{"compound": "BiSbSe2Te", "space_group": "No. 160", "method": "PET-OMat-S+D3(BJ) (machine-learned potential)", "Hill-averaged shear modulus GH [GPa]": 16.71, "VRH-averaged elastic modulus E [GPa]": 42.52, "C11 [GPa]": 65.18, "C12 [GPa]": 20.32, "C13 [GPa]": 22.65, "C33 [GPa]": 33.00}
{"compound": "AlIn3N4", "space_group": "No. 8", "system": "-2.25% biaxial strain in (010), no Poisson relaxation", "method": "DFT (LDA)", "me* [mₑ]": 0.11}
{"compound": "YScAl2N4", "space_group": "No. 47", "method": "AM05", "calculated band-gap energy [eV]": 0.6}
{"compound": "LaSc5Al2O12", "space_group": "No. 8", "method": "mBJ", "calculated direct gap Eg,dir [eV]": 5.047}